{"compound": "triclinic BaCu3PSe5", "space_group": "P1", "method": "r2SCAN", "E_form [eV atom⁻¹]": -0.65}
{"compound": "tetragonal Fe3O6Sr2Te", "space_group": "I-42m", "method": "r2SCAN", "density [g/cc]": 3.85, "formation energy with respect to competing phases [meV/atom]": 30, "cohesive energy [eV atom⁻¹]": 5.10}
{"compound": "rhombohedral BiFeO3", "space_group": "R3c", "method": "r²SCAN+U", "density [g/cc]": 8.30, "formation energy with respect to competing phases [meV/atom]": 4, "lab value": "density = 8.31 g/cm³ (polycrystal, pycnometer)"}
{"compound": "rhombohedral Fe3RhGe4 (iron rhodium germanide)", "space_group": "R3", "method": "r2SCAN", "E_form [eV atom⁻¹]": -0.04}
{"compound": "monoclinic KNdO12P4", "space_group": "P2_1", "method": "r²SCAN0", "remark": "4f levels left out", "calculated minimum direct band gap [eV]": 8.60}
{"compound": "MoFe3Al8", "space_group": "P4/mmm", "method": "r2SCAN", "maximum on-site magnetic moment [μ_B]": 1.07, "magnetization [T]": 0.00, "spin polarization ratio at the Fermi energy (absolute value) [%]": 0.00, "lowest energy among non-FM spin configurations, referenced to FM [meV per magnetic atom]": -15}
{"compound": "FePd2", "space_group": "Fddd", "method": "r2SCAN", "V/N [Å3/atom]": 14.4}
{"compound": "tetragonal AlAs4GaMgSn", "space_group": "I-4", "system": "light: sun, lifetime: 1, gap: G0W0, bands: semilocal", "method": "G₀W₀@r²SCAN, with r²SCAN's spin-orbit correction", "calculated band-gap energy (Eg) in the PV cell [eV]": 1.67}
{"compound": "orthorhombic SbSe4Y", "space_group": "Pmn2_1", "method": "HSE06+D3", "calculated minimum direct band gap [eV]": 1.55, "density [g/cc]": 5.72}
{"compound": "monoclinic La4GdO7 (lanthanum gadolinium oxide)", "space_group": "Cm", "method": "r2SCAN", "spin-spiral energy gain over the lowest collinear state [meV per magnetic atom]": 1.7, "twist rate of the spin spiral [° per nm]": 277, "spin-spiral wavelength λ [Å]": 13, "canting angle from collinear alignment of the spin spiral's closest spins that rotate relative to each other [°]": 72}
{"compound": "hexagonal Cr3Ge2SiTi3", "space_group": "P-62m", "system": "(10-11) face", "method": "r2SCAN", "E_vac − EF [eV]": 3.64}
{"compound": "orthorhombic Cs4H2Te", "space_group": "Cmmm", "method": "HSE06", "calculated band gap [eV]": 2.87}
{"compound": "trigonal Al3MnPS4", "space_group": "P3m1", "method": "r²SCAN+rVV10, by a search for non-collinear orders", "total magnetic moment allowing for noncollinear order [μB per formula unit]": 0.00}
{"compound": "ScAuSi", "space_group": "F-43m", "method": "the relaxation of a second structure type (r²SCAN)", "calculated Kohn–Sham gap of the ZrBeSi-type phase [eV]": 0.00}
{"compound": "monoclinic As2PdS4", "space_group": "C2/m", "method": "r²SCAN+rVV10", "E_form [eV atom⁻¹]": -0.19}
{"compound": "orthorhombic BLa2N3Zn2", "space_group": "Immm", "method": "r2SCAN", "magnetic moment per atom [μB per atom]": 0.00}